Computed values

With r2SCAN+D3(BJ), we obtain for BiSbP$_2$Te$_6$ (space group Cm) an energy of mixing from SbPTe3 and BiPTe3 in the C2/m structure of 0.909 meV/atom.